Al₃BP₄ in Amm2, No. 38 by HSE -> computed band gap 1.63 eV
zinc-blende Sn₀.₅Ge₀.₅, (110) biaxial strain, ε_∥ = -2.25%, ε_⊥ = 0 by HSE (remark: doubtful) -> computed band gap 0.29 eV
Al₄CuTi in Amm2, No. 38 by HISS -> computed band gap 0.00 eV
Li₆TeO₆ in R-3, No. 148 by HISS+SOC -> computed band gap 6.48 eV
WSi₅C₆ in P3m1, No. 156 by HSE03 -> computed band gap 0.00 eV
Pd₂TaTiSi₂ in Amm2, No. 38, constrained to the TiTaNi₂Si₂ lattice by TM -> computed band gap 0.00 eV
AgNi₃Ru₂ in P4/mmm, No. 123 by WC -> computed band gap 0.00 eV
P₂OS₂ in Cmc2₁, No. 36 by DFT-LDA -> computed band gap 1.16 eV
ordered Sc₀.₅Al₀.₅N in R3m, No. 160, +3% (0001) biaxial strain by HSE -> computed band gap 4.10 eV
Ni₅CoPtFe in P4/mmm, No. 123 by HSE -> computed band gap 0.00 eV
NbAlO₄ in Cmmm, No. 65, (100) biaxial strain, ε_∥ = +2%, ε_⊥ = 0 by HSE -> computed band gap 3.15 eV
Ga₂In₂N₃As in Pmm2, No. 25, +1.2% (010) biaxial strain by DFT-LDA -> computed band gap 0.00 eV
In2Ti2O7 in C2/m by r²SCAN -> computed band gap 3.80 eV
beta-Ti₄Bi₂O₁₁, -1% (001) biaxial strain by HSE -> computed band gap 3.59 eV [expt.: unstrained Ti4Bi2O11 (monoclinic, C2/c): optical gap = 3.24 eV (powder, UV-Vis diffuse reflectance)]
ordered RbAl₀.₂₅Ga₀.₇₅Si₀.₅Ge₀.₅ in Imm2, No. 44, uniaxially strained by +2.4% along [001], zero transverse strain by r2SCAN50 (remark: doubtful: the k-mesh, or the interpolation on it, may be too coarse) -> computed band gap 2.37 eV
AlNiAs in F-43m, No. 216 by HISS -> computed band gap 0.00 eV